Simulation summary

crystal & symmetry & method & E$_f$ [eV atom⁻¹] \\
\hline
C15 ZrCr$_2$ & Fd-3m & HSE06+D3 & 0.19 \\
caesium triborate & P2$_1$2$_1$2$_1$ & vdW-DF2 & -2.62 \\